crystal  symmetry  case  functional  remark  result  experiment
orthorhombic barium strontium titanium oxide (Ba2SrTi3O9)  Cmmm, no. 65  -  revPBE  doubtful  directionally averaged hole effective mass (harmonic mean) 1.141 m0  -
monoclinic yttrium aluminum nitride (YAl5N6)  C2/m, no. 12  -  TPSS  -  directionally averaged hole effective mass (harmonic mean) 0.512 m0  -
In2ClI  P4/mmm  -  DFT (PBE)  -  directionally averaged hole effective mass (harmonic mean) 0.253 m0; arithmetic mean of the Voigt and Reuss shear moduli 5.90 GPa; Young's modulus (Voigt–Reuss–Hill average) 15.72 GPa; elastic stiffness constant C11 23.99 GPa; elastic stiffness constant C12 16.42 GPa  -
monoclinic lutetium aluminum tantalum oxide (LuAlTa2O8)  P2, no. 3  -  DFT (PBE)  -  directionally averaged hole effective mass (harmonic mean) 1.880 m0  -
rhombohedral Sn2WSiO8  R3m, no. 160  at 0.5 GPa  r2SCAN meta-GGA  -  directionally averaged hole effective mass (harmonic mean) 3.205 m0  -
NaYGe2O6  P4/mmm  -  DFT (PBEsol)  -  directionally averaged hole effective mass (harmonic mean) 1.797 m0  -
21R-silicon carbide  -  biaxially strained by +1.2% in the (0001) plane  DFT (PBE)  -  directionally averaged hole effective mass (harmonic mean) 0.608 m0; ΔE vs. the undeformed cell 5.241 meV per atom; average in-plane stress (σxx + σyy)/2 (tensile > 0) 6.595 GPa  unstrained SiC (6H, P63mc): hole mass 1 m_e (single overall value)
monoclinic hafnium germanate (HfGeO4)  C2/m, no. 12  -  LDA+U  -  directionally averaged hole effective mass (harmonic mean) 2.236 m0  -